DFT results

| crystal | space group | system | functional | volume [Å³/atom] |
|---|---|---|---|---|
| NaHTe | P2_1/m, #11 | - | r²SCAN50+SOC | 24 |
| AlGa2InAs4 | Amm2, #38 | -3% uniaxial strain along [100] | DFT-HSE06 | 24 |